DFT results

At the MACE-MPA-0 (machine-learned potential) level, GaZnLa [Ima2, No. 46] shows a volume of 23 Å³/atom.
According to HSE06, thoreaulite (Ta2SnO6) has a computed band gap of 3.1 eV.
According to PBEsol, Zn5SSe4 [I-4, No. 82] has an elastic constant C13 of 55.21 GPa, an elastic constant C33 of 92.38 GPa, an elastic constant C44 of 41.23 GPa, a Poisson's ratio (Hill average) of 0.307, a longitudinal speed of sound in a polycrystal of 4.562 km/s and a transverse speed of sound in a polycrystal of 2.408 km/s.
At the HSE06+D3(BJ) level, Al2AgCuC2O2Cl8 [P1, No. 1] shows a volume of 24 Å³/atom.
At the r2SCAN+rVV10 level, Cu3NiY4 [P4/mmm, No. 123] (lattice parameters set to Sc4NiCu3 values) shows a computed band gap of 0.0 eV.
At the HSE06 level, TiMo2Si2C5 [R3m] (+1% biaxial strain in the (0001) plane) shows a density of states within about 0.2 eV of the Fermi level of 0.324 states/eV per atom, an energy relative to the unstrained cell of 2.894 meV/atom and a mean in-plane stress, positive in tension of 4.033 GPa.
According to HSE06, SnAg4Sb [P4mm, No. 99] has a computed band gap of 0.0 eV.
According to HSE03, SnNb2Ti [Ama2, No. 40] has a computed band gap of 0.0 eV.